When UBC(100) surface (space group Cmcm) (7.2 Å thick film) is calculated with SG4, the E_vac − EF is 3.25 eV. When Ru2Ir3Zn(101) surface (space group P4/mmm) (13.1 Å thick film) is calculated with vdW-DF, the E_vac − EF is 4.25 eV. We ran HSE06 on AgCu2Al(100) surface (space group Pmmn) (12.9 Å thick film) and found that its E_vac − EF is 4.77 eV. When the (001) surface of Ir2CoGe4 (space group C2/m) (11.1 Å film) is calculated with PBEsol, the E_vac − EF is 4.79 eV. We ran r²SCAN on Ba4Mg5La(110) surface (space group P4/mmm) (5.9 Å thick film) and found that its E_vac − EF is 2.61 eV. When AgAl7(11-20) surface (space group R-3m) (4.3 Å thick film) is calculated with PBEsol, the E_vac − EF is 4.27 eV. When Hf8Si(100) surface (space group I4/mmm) (18.6 Å thick film) is calculated with PBEsol, the E_vac − EF is 3.65 eV. When NbWMo2C2(001) surface (space group P2_1) (6.1 Å thick film) is calculated with HSE06, the E_vac − EF is 3.85 eV.